Q³ α-cristobalite SiO2(101) surface (4.9 SiOH nm⁻²), band of the Si-O stretch of O bonded to Ru and Si (one mode per cell) at the reacting site before the step O-Ru(EtCp)* + N2H4 → O-Ru(NHNH2)* + EtCpH (earlier: Ru(EtCp)(dmpd) binds at O-H and loses dmpd as Hdmpd; dmpd = 2,4-dimethylpentadienyl), 1.6 nm² supercell by r2SCAN+rVV10 -> mean length of the stretching bonds 1.591 Å, Cartesian force constant between the bond's two atoms (along the bond) 31.1 eV/Å², share of the named motion in the band 60 %
extra W atom in organosilicate glass (SiCOH) with CH2 as a quarter of its bridges, charge state 0, ground-state site in each structural model, averaged over models by HSE06 on r2SCAN geometries (remark: not checked against measurements; the glass is a bond-switching model) -> solution energy (against a free W atom) -2.57 eV
Ta2N in P-31m, zirconium diffusion by exchange with a vacancy, occupying the Ta lattice site, associated with a missing Ta atom by r2SCAN meta-GGA (remark: this method missed its lab check) -> activation energy of diffusion at a fixed vacancy concentration 3.63 eV
a-GaZnO (Ga:Zn = 5:1), O atom (bonded to 1 Ga and 3 Zn at 1.79 to 2.38 Å), pristine, quenched model 6 by r2SCAN with semicore states (remark: such values missed their lab check; a learned potential made the glass) -> quadrupole coupling C_Q of ¹⁷O -3.75 MHz
MFM capacitor at V = 0 (film: Pca21 Hf0.5Zr0.5O2 (001), both electrodes: TaN (111) with Ta termination), 8 cation planes thick, ordered alloy, rock-salt TaN strained to fit the film, abrupt single-domain model, polarization counted from cubic fluorite, with 1/2 O removed and 1/2 N added for each outermost cation at its top interface, polarized toward the top interface by r2SCAN+rVV10 (remark: the same calculation in HSE06 missed its lab check; an electrode reconstructed; a band edge is near the Fermi level in r2SCAN+rVV10, so carriers may spill into the film; electrons in the film probably pin an interface's barrier) -> electron barrier (interface that the polarization points away from) 0.94 eV, electron barrier (interface that the polarization points toward) 0.18 eV, hole barrier (interface that the polarization points away from) 3.65 eV, hole barrier (interface that the polarization points toward) 4.42 eV
a-InGaO (In:Ga = 1:5), O atom (neighbours Ga at 1.84 Å (which has 4 O), Ga at 1.89 Å (4 O), Ga at 1.95 Å (5 O); 2.71 Å from the defect) at an O vacancy (charge 0; the missing O was bonded to 3 Ga; nearest metals Ga at 1.5 Å, Ga at 1.8 Å, Ga at 2.4 Å, Ga at 2.9 Å and In at 3.6 Å) by LAK on r2SCAN geometries (remark: such values missed their lab check; a learned potential made the glass) -> quadrupole coupling C_Q of ¹⁷O 5.92 MHz, field-gradient asymmetry η 0.38
hexagonal GaN, (As_N–Mn_Ga) defect complex, charge q = 0, electron spin 2, symmetry ≈ C_3v by PBEsol on HSE06 geometries -> net spin on all the As atoms -0.09 electrons, net spin on all the Ga atoms 0.14 electrons, net spin on all the Mn atoms 3.58 electrons, net spin on all the N atoms 0.37 electrons
hydrogen adatom on Si-terminated NiSi2(111) bearing 10.4 preadsorbed Si atoms per square nanometre, 1.15 nm² surface supercell by RPBE//rev-vdW-DF2 (remark: the same calculation in rev-vdW-DF2 missed its lab check on clean surfaces) -> formation energy (against H2(g)) -0.51 eV, change in adsorption energy from the clean surface (positive if weaker) -0.29 eV
m-ZrO2, (Mg_Zr–Ti_Zr) defect complex, charge -1, spin 1/2, about C1 symmetry, nucleus: O with 2 Zr at 2.01 to 2.04 Å and 1 Mg at 2.10 Å, 2.71 Å from the atom with the most spin by HSE06 hybrid DFT (remark: this charge is never the stable one) -> net p spin on the atom (in its PAW sphere) 0.034 electrons
uncovered (110) face of molybdenum, band of the antisymmetric C-H stretch of CH3 bonded to three Mo (the lower in wavenumber of 2 such; one mode per cell) at the reacting site before the step Me* + H* → CH4 (earlier: CH4 dissociates at a bond to H), 1.1 nm² supercell by r2SCAN+rVV10 -> mean length of the stretching bonds 1.119 Å, Cartesian force constant between the bond's two atoms (along the bond) 24.0 eV/Å²
amorphous In-Ga-Zn oxide (In:Ga:Zn = 1:4:1), Zn atom (neighbours O at 1.95, 1.97, 2.03 and 2.07 Å; nearest metal Zn at 2.93 Å; 5.41 Å from the defect) at an O vacancy holding one H (charge 0; as H on metal; the missing O was bonded to 1 In and 2 Ga; nearest metals Ga at 1.7 Å, In at 2.2 Å, Ga at 2.9 Å, Ga at 3.2 Å and Ga at 3.6 Å) by HSE06 on r2SCAN geometries (remark: not checked against measurements; a learned potential made the glass; it may ionize in a larger cell; the isotropic part lacks core polarization; this form is never the stable one in HSE06) -> isotropic ⁶⁷Zn hyperfine coupling 29.4 MHz, principal ⁶⁷Zn hyperfine value (smallest in size) 26.8 MHz, principal ⁶⁷Zn hyperfine value (middle in size) 28.0 MHz, principal ⁶⁷Zn hyperfine value (largest in size) 33.4 MHz
bare β-Si3N4(0001), reaction SiH2(NEt2)2 → SiH2(NEt2)* + NEt2* (dissociative adsorption), 1.50 nm² cell by HSE06-D3(BJ)//r2SCAN+rVV10 -> computed gap of the thin slab with its surface states (before the step) 3.77 eV, highest occupied level of the slab (before the step, relative to vacuum) -6.76 eV, lowest unoccupied level of the slab (before the step, relative to vacuum) -2.99 eV
reaction Ni(dmap)* → Ni* + dmap* on Al/Ni-terminated NiAl(110) precovered with 5.3 Al(CH3) per nm², 0.94 nm² cell, dmap: 1-dimethylamino-2-propoxide by rev-vdW-DF2 (remark: this method missed its lab check on clean surfaces' barriers; the saddle has no imaginary mode on a rigid slab; a lower path may have been missed; DFT didn't follow the whole path) -> activation barrier from the adsorbed reactant 0.44 eV
hydroxylated monoclinic HfO2 (-111) facet with 2.3 terminal OH and 2.3 μ-OH groups per nm², C atom (in C5H5Co; bonded to H, 2 C and Co; one of 5 alike) of the adsorbed product of the step O-H* + CoCp2 → O-Co(C5H5)* + CpH, at a coverage of 0.76/nm² by r2SCAN+rVV10 (remark: the product may have lower forms) -> bond length C-H 1.09 Å, shortest bond length C-C 1.42 Å, longest bond length C-C 1.44 Å, bond length C-Co 2.08 Å, height above the adsorbate-free surface's top heavy atom 1.1 Å
zinc-blende-type AlN alloyed with Mg and Mo at cation fractions of 6.25% and 2.08%, respectively, 0 GPa, Al44Mg3MoN48 quasirandom supercell, single configuration by r2SCAN meta-GGA (remark: not checked against measurements) -> energy relative to the wurtzite phase 40.4 meV per formula unit
GaSb (F-43m) with 6.25% of the Sb atoms replaced by Ge (1.1×10²¹ cm⁻³), neutral dopants in a periodic supercell, lattice constants fixed at the undoped r2SCAN+rVV10 values, without SOC by TASK on r2SCAN geometries (remark: not checked against measurements) -> Fermi level below the valence band edge (undoped host with as many holes in rigid bands) 0.415 eV, density of states at the Fermi level (undoped host with as many holes in rigid bands) 4.5e+21 per eV per cm³